Calculated properties

crystal & case & theory & remark & energy of the conduction valley at 0.25 along K→H above the CBM, undoped host [eV] & Δ(E_valley − E_CBM) on doping for the conduction valley at fraction 0.25 from K toward H [eV] & depth of the K hole valley below the top of the valence band in the undoped host [eV] & doping-induced change in the K valence valley depth beneath the valence band top [eV] \\
\hline
2H-WSe2 (P63/mmc) with S on 1% of the Se sites (3.2×10²⁰ cm⁻³) & bulk layered crystal, periodic array of neutral dopants, at the undoped r2SCAN+rVV10 lattice, no spin-orbit coupling & r2SCAN on r2SCAN+rVV10 geometries & not checked against measurements & 0.255 & -0.006 & 0.225 & 0.007 \\
2H-MoSe2 (P63/mmc) with O on 2.08% of the Se sites (6.7×10²⁰ cm⁻³) & bulk layered crystal, periodic array of neutral dopants, at the undoped r2SCAN+rVV10 lattice, no spin-orbit coupling & LAK on r2SCAN+rVV10 geometries & not checked against measurements & 0.172 & -0.046 & 0.313 & 0.062 \\